Simulation summary

Au4Mn (space group I4/m) / PET-OMat-S (machine-learned potential) / volume: 17.3 Å³ per atom
NiCoSi4 (space group P4/mmm), +1% [001] uniaxial strain / PET-OMat-S (machine-learned potential) / energy relative to the unstrained cell: 0.362 meV/atom / uniaxial stress, positive in tension: 0.881 GPa
AgAu4 (space group C2/m), +1.5% axial strain along [010] at fixed cross-section / GGA-PBEsol / mean distance to the nearest neighbour: 2.866 Å / shortest distance from Au to its first shell of neighbours: 2.860 Å / longest distance from Au to its first shell of neighbours: 2.930 Å
Sr2BN2Br (space group R-3m) / GGA-PBEsol (remark: doubtful) / hole mass (harmonic mean over directions): 3.215 m_e